| compound | space group | case | functional | remark | result |
|---|---|---|---|---|---|
| Ga2O3 | Pbcn | Zn on Ga's site | r²SCAN with HSE06 band edges | - | number of unpaired spins in charge state +2 1; number of unpaired spins in charge state +1 0.00; number of unpaired spins in charge state 0 1; number of unpaired spins in charge state -1 0.00 |
| MgZnSe$_{2}$ | No. 26 | Li$_{Mg}$ | r²SCAN+rVV10 with HSE06 band edges | further charges may be stable | number of unpaired spins in charge state 0 1; number of unpaired spins in charge state -1 0.00 |
| AlTaO4 | I41md | N on O's site, site 8b at 0 0.19 0.76 | r²SCAN with HSE06 band edges | further charges may be stable | number of unpaired spins in charge state 0 1; number of unpaired spins in charge state -1 0.00 |
| ScAlTeO6 | P-31c | Fe on Sc's site | r²SCAN with HSE06 band edges | - | number of unpaired spins in charge state +2 3; number of unpaired spins in charge state 0 5; number of unpaired spins in charge state -1 4; number of unpaired spins in charge state -3 4 |
| InAlN$_{2}$ | No. 26 | N$_{i}$ | r²SCAN with HSE06 band edges | - | number of unpaired spins in charge state +2 1; number of unpaired spins in charge state +1 2; number of unpaired spins in charge state 0 1; number of unpaired spins in charge state -1 0.00 |
| Ir2S3 | Pbcn | Ir vacancy | r²SCAN with HSE06 band edges | further charges may be stable | number of unpaired spins in charge state -2 1; number of unpaired spins in charge state -3 0.00 |
| CuInHfS$_{4}$ | No. 74 | V$_{Hf}$ | r²SCAN with HSE06 band edges | further charges may be stable | number of unpaired spins in charge state +2 0.00; number of unpaired spins in charge state +1 1; number of unpaired spins in charge state 0 0.00; number of unpaired spins in charge state -2 0.00; number of unpaired spins in charge state -4 0.00 |
| Zn$_{4}$SeS$_{3}$ | No. 215 | V$_{Se}$ | r²SCAN with HSE06 band edges | - | number of unpaired spins in charge state +2 0.00; number of unpaired spins in charge state 0 0.00; number of unpaired spins in charge state -1 1; number of unpaired spins in charge state -2 0.00 |
| clinopyroxene ZnSiO3 | C2/c | Cl on O's site, site 8f at 0.12 0.26 0.13 | r²SCAN with HSE06 band edges | - | number of unpaired spins in charge state +1 0.00; number of unpaired spins in charge state 0 1; number of unpaired spins in charge state -1 0.00 |
| BaMgAsF | No. 129 | As$_{F}$ | r²SCAN with HSE06 band edges | further charges may be stable | number of unpaired spins in charge state +2 0.00; number of unpaired spins in charge state +1 1; number of unpaired spins in charge state 0 0.00; number of unpaired spins in charge state -2 0.00 |
| K$_{2}$Mg$_{2}$AsP | No. 99 | K$_{Mg}$ | r²SCAN+rVV10 with HSE06 band edges | further charges may be stable | number of unpaired spins in charge state 0 1; number of unpaired spins in charge state -1 0.00 |
| Mg$_{3}$WN$_{4}$ | No. 31 | W$_{i}$ | r²SCAN with HSE06 band edges | - | number of unpaired spins in charge state -1 1 |
| AgZnPS$_{4}$ | No. 33 | Ag$_{i}$ | r²SCAN with HSE06 band edges | - | number of unpaired spins in charge state +1 0.00; number of unpaired spins in charge state 0 1; number of unpaired spins in charge state -1 0.00; number of unpaired spins in charge state -3 0.00 |
| BaTiO$_{3}$ | No. 38 | F$_{O}$, Wyck. 4e, frac. coords [0.5, 0.24, 0.27] | r²SCAN with HSE06 band edges | further charges may be stable; By its imaginary polar vibration the perfect crystal would distort at 0 K, and these numbers are for the undistorted form | number of unpaired spins in charge state +1 0.00; number of unpaired spins in charge state 0 1 |
| Ag$_{2}$GaAlS$_{4}$ | No. 82 | Ga$_{Ag}$, Wyck. 2a, frac. coords. 0 0 0 | r²SCAN with HSE06 band edges | further charges may be stable | number of unpaired spins in charge state +2 0.00; number of unpaired spins in charge state +1 1; number of unpaired spins in charge state 0 0.00 |
| alpha-GeTe | - | Si$_{i}$ | r²SCAN+rVV10 with HSE06 band edges | further charges may be stable | number of unpaired spins in charge state +4 0.00; number of unpaired spins in charge state +1 1; number of unpaired spins in charge state 0 2 |
| RhSbP | No. 14 | V$_{Rh}$ | r²SCAN with HSE06 band edges | further charges may be stable | number of unpaired spins in charge state 0 1 |
| Zn$_{2}$TaN$_{3}$ | No. 36 | Ta$_{Zn}$ | r²SCAN with HSE06 band edges | - | number of unpaired spins in charge state +3 0.00; number of unpaired spins in charge state +2 1; number of unpaired spins in charge state +1 0.00; number of unpaired spins in charge state 0 1; number of unpaired spins in charge state -1 0.00 |
| Be$_{2}$Si$_{2}$As$_{3}$P | No. 5 | Mn$_{Be}$ | r²SCAN with HSE06 band edges | further charges may be stable | number of unpaired spins in charge state 0 5 |
| LaV$_{3}$O$_{9}$ | No. 11 | F$_{O}$, crystallographic site 4f, (x, y, z) = (0.28, 0.11, 0.78) | r²SCAN with HSE06 band edges | - | number of unpaired spins in charge state +1 0.00; number of unpaired spins in charge state 0 1; number of unpaired spins in charge state -1 0.00 |
| BaSiF$_{6}$ | No. 166 | Al$_{Si}$ | r²SCAN with HSE06 band edges | further charges may be stable | number of unpaired spins in charge state 0 1; number of unpaired spins in charge state -1 0.00 |
| Te$_{2}$SO$_{7}$ | No. 31 | Cl$_{O}$, Wyckoff 4b, (x, y, z) = (0.24, 0.91, 0.87) | r²SCAN+rVV10 with HSE06 band edges | - | number of unpaired spins in charge state +1 0.00; number of unpaired spins in charge state 0 1; number of unpaired spins in charge state -1 0.00 |
| AcSF | No. 129 | Ce$_{Ac}$ | r²SCAN with HSE06 band edges | - | number of unpaired spins in charge state +1 0.00; number of unpaired spins in charge state 0 1 |
| 2H-SnS$_{2}$ | No. 164 | O$_{S}$ | r²SCAN+rVV10 with HSE06 band edges | - | number of unpaired spins in charge state +1 1; number of unpaired spins in charge state 0 0.00 |